r2SCAN run on V5Se4 (space group I4/m), at 12 GPa finished: relative volume change = -8.160 %
r2SCAN run on Al5CoRu5Nb (space group I-4m2), 6 GPa finished: relative volume change = -2.523 %
r2SCAN run on TiNb4C3 (space group P63/mmc), 4 GPa finished: relative volume change = -1.750 %
r2SCAN+D3(BJ) run on hexagonal GaTe, 2 GPa finished: relative volume change = -6.388 %
r2SCAN run on ordered PbZnSe0.5Te1.5 (space group P-4m2), 3 GPa finished: relative volume change = -7.539 %
HSE06 run on PbGe3Te4 (space group R3m), 1 GPa finished: relative volume change = -3.259 %
r2SCAN+rVV10 run on MoSiO2 (space group P3m1), 2 GPa finished: relative volume change = -1.803 %
HSE06+D3 run on Sb2Se2Te (space group R-3m), 2 GPa finished: relative volume change = -5.530 %
PBEsol run on AlCoFe2C (space group P4/mmm), 1.5 GPa finished: relative volume change = -0.621 %
r2SCAN run on PbSb2O6-type NiSb2O6, 3 GPa finished: relative volume change = -2.010 %
HSE06+D3 run on ordered Ga0.875Al0.125Te0.125Se0.875 (space group P3m1), 2 GPa finished: relative volume change = -6.791 %
HSE06+D3 run on BI3 (space group P63/m), 2 GPa finished: relative volume change = -22.43 %
PBEsol run on Co2CrGe (space group P4/mmm), 4 GPa finished: relative volume change = -1.689 %
r2SCAN run on SnCdTeSe (space group P4/mmm), at 3 GPa finished: relative volume change = -4.912 %
HSE06+D3 run on AsCl3 (space group R-3), 6 GPa finished: relative volume change = -34.75 %
r2SCAN+D3(BJ) run on Sn3MgO4 (space group P4mm), 1 GPa finished: relative volume change = -3.673 %